Computed values

Hf2ZrScNb4 [Cmm2], 1/1 superlattice | HSE06 hybrid DFT | ΔH_f: 0.14 eV/atom
W3Ge [Pm-3n] | DFT-LDA (remark: doubtful: it includes the strain energy of another functional's geometry) | ΔH_f: 0.11 eV/atom
PbSn2S2Te [Cmc2_1] | PET-MAD-S 1.6 (machine-learned potential) | ΔH_f: -0.44 eV/atom
TiMgGa [P6_3/mmc] | r2SCAN+D3(BJ)-ATM | ΔH_f: -0.23 eV/atom
IrPtAl2 [P-3m1], 3 + 3 superlattice | r2SCAN meta-GGA | ΔH_f: -1.01 eV/atom
Mn2CoSn [F-43m] | RPA@PBEsol (remark: doubtful: it includes the strain energy of another functional's geometry) | ΔH_f: -0.02 eV/atom
Ag2AlGaS4 [P3m1], 2 + 2 superlattice | PET-OMat-S (machine-learned potential) | ΔH_f: -0.53 eV/atom
MgZnC [P4/mmm], 2/2 superlattice | TM | ΔH_f: 0.44 eV/atom
Zr2CoNiGe2 [Pmc21], 1 + 1 superlattice | optB88-vdW (remark: doubtful: it includes the strain energy of another functional's geometry) | ΔH_f: -0.74 eV/atom
V4InGaC2 [P-6m2], 3 + 3 superlattice | DFT (PBEsol) | ΔH_f: -0.51 eV/atom
Cu3FeSe4 [P-43m] | r2SCAN meta-GGA | ΔH_f: -0.29 eV/atom
CdTiAlGa [Pmm2], 2/2 superlattice | DFT (PBEsol) | ΔH_f: -0.27 eV/atom